DFT results

We ran HSE on tetragonal double perovskite Sr2CdWO6 in I4/m and found that its assured electron density-of-states effective mass (HSE06) is 4.48 m_0 and its smallest vertical energy difference, up to 5 eV, between the electron band and the next band near the conduction band edge in HSE06 is 0.22 eV.